First-principles data

Calculations on Ti4CrSi3 (I4/mcm) with r²SCAN yield a mean Bader basin volume V_Bader of Ti of 10.9 Å^3, a mean Bader basin volume V_Bader of Cr of 12.5 Å^3 and a mean Bader basin volume V_Bader of Si of 20.1 Å^3.

Calculations on Ca3Mg4 (P6_3/m) with r²SCAN yield a mean Bader basin volume V_Bader of Ca of 19.2 Å^3 and a mean Bader basin volume V_Bader of Mg of 39.0 Å^3.

Calculations on C3N (Cmmm) with r2SCAN+rVV10 yield a mean Bader basin volume V_Bader of C of 9.6 Å^3 and a mean Bader basin volume V_Bader of N of 18.1 Å^3.

Calculations on Ti3Si (Pmmn) with r²SCAN yield a mean Bader basin volume V_Bader of Ti of 12.9 Å^3 and a mean Bader basin volume V_Bader of Si of 22.9 Å^3.

With r2SCAN+rVV10, we obtain for LuPSe4 (P-1) a mean Bader basin volume V_Bader of Lu of 14.8 Å^3, a mean Bader basin volume V_Bader of P of 14.5 Å^3 and a mean Bader basin volume V_Bader of Se of 32.0 Å^3.

With r²SCAN, we obtain for Cu2AuAsSe4 (I-42m) a mean Bader basin volume V_Bader of Cu of 15.0 Å^3, a mean Bader basin volume V_Bader of Au of 26.0 Å^3, a mean Bader basin volume V_Bader of As of 19.8 Å^3 and a mean Bader basin volume V_Bader of Se of 26.3 Å^3.

With r2SCAN+rVV10, we obtain for Ag3CuS2 (R-3m) a mean Bader basin volume V_Bader of Ag of 25.1 Å^3, a mean Bader basin volume V_Bader of Cu of 20.9 Å^3 and a mean Bader basin volume V_Bader of S of 23.1 Å^3.

With r²SCAN, we obtain for Y2IrAs (Amm2) a mean Bader basin volume V_Bader of Y of 15.2 Å^3, a mean Bader basin volume V_Bader of Ir of 30.1 Å^3 and a mean Bader basin volume V_Bader of As of 27.2 Å^3.

Calculations on Cs2TlLuF6 (Fm-3m) with r²SCAN yield a mean Bader basin volume V_Bader of Cs of 37.8 Å^3, a mean Bader basin volume V_Bader of Tl of 27.5 Å^3, a mean Bader basin volume V_Bader of Lu of 11.6 Å^3 and a mean Bader basin volume V_Bader of F of 17.4 Å^3.

With r2SCAN+rVV10, we obtain for C12H11CdN5O6 (P-1) a mean Bader basin volume V_Bader of Cd of 14.6 Å^3, a mean Bader basin volume V_Bader of C of 10.2 Å^3, a mean Bader basin volume V_Bader of O of 16.0 Å^3, a mean Bader basin volume V_Bader of N of 11.6 Å^3 and a mean Bader basin volume V_Bader of H of 5.8 Å^3.

With r²SCAN, we obtain for Y3Al2Sn2 (Immm) a mean Bader basin volume V_Bader of Y of 18.4 Å^3, a mean Bader basin volume V_Bader of Al of 19.4 Å^3 and a mean Bader basin volume V_Bader of Sn of 40.0 Å^3.

Calculations on CaYAgSe3 (P2_1/m) with r²SCAN yield a mean Bader basin volume V_Bader of Ag of 19.3 Å^3, a mean Bader basin volume V_Bader of Ca of 14.7 Å^3, a mean Bader basin volume V_Bader of Y of 15.0 Å^3 and a mean Bader basin volume V_Bader of Se of 33.6 Å^3.